First-principles data

PtNi2B (Cmcm)
functional: v2-sregTM
DOS near E$_{F}$ (about ±0.4 eV): 0.699 states/eV per atom

potassium manganese oxide K$_{3}$Mn$_{2}$O$_{8}$ (R$\bar{3}$m), neutral manganese vacancy, 26-atom simulation cell
functional: mBEEF
DOS near E$_{F}$ (about ±0.4 eV): 0.357 states/eV per atom
degree of spin polarisation around E$_{F}$: 23.53 %
net spin magnetisation per cell: 6.762 μ_B
largest on-site spin moment: 1.396 μ_B

Mg-Ag-Sn compound MgAgSn (I4/mmm), gold-for-silver substitution, 1 out of 10
functional: HSE06
DOS near E$_{F}$ (about ±0.4 eV): 0.310 states/eV per atom

Al4N2PAs (P3m1), Se substituting for As, 1 in 4
functional: r2SCAN
DOS near E$_{F}$ (about ±0.4 eV): 0.126 states/eV per atom

Ti-Pd-Zn compound TiPd$_{2}$Zn$_{3}$ (P4mm), lithium-for-zinc substitution (next to 5 Pd, 1 Ti and 8 Zn), 1 out of 12
functional: HSE06
DOS near E$_{F}$ (about ±0.4 eV): 0.338 states/eV per atom
degree of spin polarisation around E$_{F}$: 9.08 %
largest on-site spin moment: 0.803 μ_B

La-Rh-In compound La$_{2}$Rh$_{2}$In$_{3}$ (C2/m), gallium-for-indium substitution (next to 2 In, 6 La and 4 Rh), 16.7% Ga-doped
functional: rMS-RPBEl
DOS near E$_{F}$ (about ±0.4 eV): 0.628 states/eV per atom

calcium rhodium nitride CaRhN (P4$_{2}$/mmc)
functional: HSE06
DOS near E$_{F}$ (about ±0.4 eV): 0.252 states/eV per atom

Pt5PbSi (P4/mmm), Al substituting for Si, 1 in 4
functional: PBEsol
DOS near E$_{F}$ (about ±0.4 eV): 0.310 states/eV per atom